Simulation summary

Formula; Case; Method; Remark; Result
Hf₀.₅Zr₀.₅O₂ (polar orthorhombic Pca2₁) doped with Mg on 3.12% of the cation sublattice and charge-balanced by vacancies on 1.56% of O sites; (001)-oriented film at -3% epitaxial strain, biaxial, one Zr₁₆Hf₁₅MgO₆₃ special quasirandom structure, uniform switching through the Pbcm phase, oxygen ions passing through the cation planes; r²SCAN; "the same calculation in r2SCAN+rVV10 missed its lab check; real films switch at far lower fields"; "ideal coercive field from the steepest point of the switching energy profile, forward 17.7 MV/cm; backward-switching intrinsic Ec, from the steepest gradient of the energy–polarization path 18.0 MV/cm"
c-Si; (Va(Si) + Ga(Si)) complex, charge 0, spin 1/2, about Cs symmetry, nucleus: Si with 3 Si at 2.37 to 2.44 Å, 3.73 Å from the atom with the most spin, mean of 2 alike; PBEsol on HSE06 geometries; -; net spin within the atom's Voronoi cell 0.051 electrons